B10 Ca1 O19 Pu2 (C2, #5); r2SCAN+U; B–O nearest-neighbor distance: 1.34 Å; Pu–O nearest-neighbor distance: 2.24 Å; Ca–O nearest-neighbor distance: 2.33 Å
Ba3CaLa2Cu6O14 (Cmm2); r2SCAN; Cu–O nearest-neighbor distance: 1.83 Å; Ca–O nearest-neighbor distance: 2.43 Å; La–O nearest-neighbor distance: 2.47 Å; Ba–O nearest-neighbor distance: 2.73 Å
Cd1 Cl5 In2 Rb1 (I4/mcm, #140); r2SCAN+rVV10; Cd–Cl nearest-neighbor distance: 2.48 Å; In–Cl nearest-neighbor distance: 3.05 Å; Rb–Cl nearest-neighbor distance: 3.37 Å
Br6 Ce2 Cs1 (P-31m, #162); r2SCAN+U; Ce–Br nearest-neighbor distance: 3.01 Å; Cs–Br nearest-neighbor distance: 3.66 Å
Ag1 Li2 Pa1 Se4 (P2/m, #10); r2SCAN; Li–Se nearest-neighbor distance: 2.67 Å; Pa–Se nearest-neighbor distance: 2.70 Å; Ag–Se nearest-neighbor distance: 2.79 Å
Mn6 Mo6 P7 (P-6, #174); r2SCAN; Mn–P nearest-neighbor distance: 2.31 Å; Mo–P nearest-neighbor distance: 2.43 Å
C17H15NO5 (P-1, #2); r2SCAN+rVV10; C–H nearest-neighbor distance: 1.08 Å; C–O nearest-neighbor distance: 1.23 Å; O–N nearest-neighbor distance: 1.23 Å; shortest C–C distance: 1.35 Å
TlCuPO4 (C2/c); r2SCAN+U; P–O nearest-neighbor distance: 1.51 Å; Cu–O nearest-neighbor distance: 1.92 Å; Tl–O nearest-neighbor distance: 2.58 Å
Fe1 Ge2 Y2 (C2/m, #12); r2SCAN; Fe–Ge nearest-neighbor distance: 2.42 Å; Y–Ge nearest-neighbor distance: 2.93 Å
Ag1 Ga12 Y4 (Im-3m, #229); r2SCAN; Ag–Ga nearest-neighbor distance: 2.65 Å; shortest Ga–Ga distance: 2.73 Å; Y–Ga nearest-neighbor distance: 3.06 Å
B2 Fe1 Li2 Mn1 O6 (Cc, #9); r2SCAN+U; B–O nearest-neighbor distance: 1.37 Å; Li–O nearest-neighbor distance: 1.89 Å; Fe–O nearest-neighbor distance: 1.98 Å; Mn–O nearest-neighbor distance: 2.06 Å
C12H8O3 (P-1, #2); r2SCAN+rVV10; C–H nearest-neighbor distance: 1.08 Å; C–O nearest-neighbor distance: 1.22 Å; shortest C–C distance: 1.36 Å
C7H14ClN10O6Pr (P-1); r2SCAN+rVV10; H–Cl nearest-neighbor distance: 2.15 Å; Pr–O nearest-neighbor distance: 2.40 Å
Au2 Mg5 Sn2 (Cmce, #64); r2SCAN; Mg–Au nearest-neighbor distance: 2.72 Å; Mg–Sn nearest-neighbor distance: 2.97 Å
Pd1 Pt8 (I4/mmm, #139); r2SCAN; Pd–Pt nearest-neighbor distance: 2.78 Å; shortest Pt–Pt distance: 2.78 Å
Cs4 I8 K3 Rb1 (R-3m, #166); r2SCAN+rVV10; K–I nearest-neighbor distance: 3.56 Å; Rb–I nearest-neighbor distance: 3.62 Å; Cs–I nearest-neighbor distance: 3.77 Å
Mg8 Pt1 Si2 (C2/m, #12); r2SCAN; Mg–Pt nearest-neighbor distance: 2.69 Å; Mg–Si nearest-neighbor distance: 2.71 Å
Ag1 Y4 (I4/m, #87); r2SCAN; Y–Ag nearest-neighbor distance: 3.11 Å
Ca3 Pd3 Sn8 (C2/m, #12); r2SCAN; Pd–Sn nearest-neighbor distance: 2.65 Å; Ca–Sn nearest-neighbor distance: 3.25 Å
Hf5 Mn4 Rh1 (P4/mmm, #123); r2SCAN; Hf–Mn nearest-neighbor distance: 2.72 Å; Hf–Rh nearest-neighbor distance: 2.81 Å
I1 Mn1 O6 Tl1 (P312, #149); r2SCAN; I–O nearest-neighbor distance: 1.89 Å; Mn–O nearest-neighbor distance: 1.90 Å; Tl–O nearest-neighbor distance: 2.84 Å
Hf4NbZn3 (P4/mmm); r2SCAN; Hf–Zn nearest-neighbor distance: 2.86 Å; Hf–Nb nearest-neighbor distance: 2.92 Å
K2 O8 Rb1 Sc1 V2 (P-3m1, #164); r2SCAN; V–O nearest-neighbor distance: 1.65 Å; Sc–O nearest-neighbor distance: 2.11 Å; K–O nearest-neighbor distance: 2.62 Å; Rb–O nearest-neighbor distance: 3.05 Å
CaCo2Si2N (I4/mmm); r2SCAN; Si–N nearest-neighbor distance: 1.73 Å; Co–Si nearest-neighbor distance: 2.22 Å; Ca–N nearest-neighbor distance: 2.62 Å
Cr1 Nb2 Si2 (P4/mbm, #127); r2SCAN; shortest Si–Si distance: 2.38 Å; Cr–Si nearest-neighbor distance: 2.55 Å; Nb–Si nearest-neighbor distance: 2.56 Å
Ge2 S3 Sb1 Y6 (C2/m, #12); r2SCAN; Y–S nearest-neighbor distance: 2.82 Å; Y–Ge nearest-neighbor distance: 2.85 Å; Y–Sb nearest-neighbor distance: 2.98 Å
As1 Bi1 Sb2 Sr6 (P2_1/c, #14); r2SCAN+rVV10; Sr–As nearest-neighbor distance: 3.02 Å; Sr–Bi nearest-neighbor distance: 3.24 Å; Sr–Sb nearest-neighbor distance: 3.30 Å
Cr1 Rh6 Sc1 (P4/mmm, #123); r2SCAN; shortest Rh–Rh distance: 2.62 Å; Cr–Rh nearest-neighbor distance: 2.67 Å; Sc–Rh nearest-neighbor distance: 2.72 Å
Fe1 Mn1 Si1 (P3m1, #156); r2SCAN; Fe–Si nearest-neighbor distance: 2.37 Å; Mn–Si nearest-neighbor distance: 2.39 Å; shortest Mn–Mn distance: 2.40 Å
Ag1 F6 Sr1 (R-3m, #166); r2SCAN; Ag–F nearest-neighbor distance: 1.98 Å; Sr–F nearest-neighbor distance: 2.68 Å
Pd4 Y1 Zn3 (R-3m, #166); r2SCAN; Pd–Zn nearest-neighbor distance: 2.47 Å; Y–Pd nearest-neighbor distance: 2.88 Å
B2 Ga2 Nb3 Ta1 (P3m1, #156); r2SCAN; Nb–B nearest-neighbor distance: 2.23 Å; Ta–B nearest-neighbor distance: 2.23 Å; Nb–Ga nearest-neighbor distance: 2.82 Å